Calculated properties

Formula  System  Method  Remark  Portion of the band attributable to the stated motion [%]
amorphous SiO2 with a surface OH density of 4.1 nm⁻²  band of the skeletal bend at CH bonded to two C (the 2nd highest in wavenumber of 3 such; one mode per cell) at the reacting site after the step O-H* + SiPh(OMe)3 → O-SiPh(OMe)2* + MeOH, 1.5 nm² cell  r2SCAN+rVV10  one small patch, and a learned potential made the glass; the product may have lower forms  70
Si(001)-(2×1) surface terminated with hydrogen except at the reaction site  band of the wag of SiH2 bonded to C and Cl (one mode per cell) at the reacting site after the step SiH2Cl2(g) → SiH2Cl* + Cl* (at the two atoms of one dimer (bare Si and bare C)), 2.4 nm² cell  r2SCAN+rVV10  the product may have lower forms  78
adsorbate-free monoclinic HfO2(-111)  band of the rock of CH3 bonded to Si (the highest in wavenumber of 3 such; 3 modes per cell) at the reacting site after the step SiMe3(NMe2) → SiMe3* + NMe2*, 1.3 nm² cell  r2SCAN+rVV10  the product may have lower forms  70
α-Al2O3(0001) (hydroxylated, bridging OH: 15.3 nm⁻²)  band of the Al-O stretch of OH bonded to two Al (mixed with the motion of the slab's own bonds; 3 modes per cell) at the reacting site after the step O-H* + HfI4 → O-HfI3* + HI, 1.4 nm² cell  r2SCAN+rVV10  the product may have lower forms; less sure, as it couples to atoms that were held  54
NH2/H-terminated AlN(10-10) (one NH2 on each surface Al, one H on each surface N)  band of the wag of NH2 bonded to Al (mixed with the torsion of NH2 bonded to Al; 5 modes per cell) at the reacting site before the step N-H* + HfCl4 → N-HfCl3* + HCl, 0.9 nm² cell  r2SCAN+rVV10  less sure, as it couples to atoms that were held  58